Computed values

With HSE, we obtain for C on Si's site next to C on Si's site in 4H-SiC (P63mc) (4H polytype, charge +1, spin 1/2, on the quasi-cubic site of Si and the quasi-cubic site of Si, about C1 symmetry, nucleus: Si with 4 C at 1.86 to 1.91 Å, 1.91 Å from the atom with the most spin) (remark: the isotropic part lacks core polarization) a ²⁹Si HFC A_xx (principal value of smallest magnitude) of 29.1 MHz, a ²⁹Si A-tensor principal component of second-largest magnitude of 31.5 MHz and a silicon-29 hyperfine interaction along the principal axis of strongest coupling of 35.1 MHz.
Calculations on an In–Au defect pair (In_Si–Au_Si) in diamond cubic silicon (charge -1, spin 1/2, about Cs symmetry, nucleus: Si with 3 Si at 2.33 to 2.36 Å and 1 In at 2.54 Å, 4.57 Å from the atom with the most spin, mean of 2 alike) with HSE (remark: the isotropic part lacks core polarization) yield a ²⁹Si HFC A_xx (principal value of smallest magnitude) of -7.46 MHz, a ²⁹Si A-tensor principal component of second-largest magnitude of -7.49 MHz and a silicon-29 hyperfine interaction along the principal axis of strongest coupling of -18.8 MHz.